Simulation summary

bare W(110), surface W atom (bonded to H and 10 W; level with the adsorbate-free surface's top heavy atom; one of 3 alike) beside the adsorbed product of the step Me* → CH2* + H* (earlier: Me is adsorbed alone), coverage 0.88 per nm² by PBEsol ΔSCF on r2SCAN+rVV10 geometries (remark: its lab check passed, but had no case like this; the product may have lower forms) -> W 4f7/2 core-level binding energy relative to EF (calibrated against one experimental peak) 31.24 eV, binding energy offset of the tungsten 4f7/2 photoemission peak from the substrate's own peak -0.16 eV